{"formula": "CoTe", "sg": "No. 194", "xc": "r²SCAN+rVV10", "density ρ [g/cm³]": 8.45, "ΔE vs. competing phases [meV atom⁻¹]": 83, "cohesive energy Ec [eV/atom]": 3.81, "DOS at EF [per eV per atom]": 0.31, "experiment": "density = 8.77 g/cm³ (B8)"}
{"formula": "CoCr3O6", "sg": "No. 148", "xc": "r²SCAN+U", "density ρ [g/cm³]": 5.48, "ΔE vs. competing phases [meV atom⁻¹]": 47}
{"formula": "LaNi2Ga2", "sg": "No. 139", "xc": "DFT-LDA", "density ρ [g/cm³]": 7.93, "DOS at EF [per eV per atom]": 0.76}
{"formula": "Ti4N5", "sg": "No. 87", "xc": "r²SCAN", "density ρ [g/cm³]": 4.74, "ΔE vs. competing phases [meV atom⁻¹]": 4, "cohesive energy Ec [eV/atom]": 6.47, "DOS at EF [per eV per atom]": 0.22}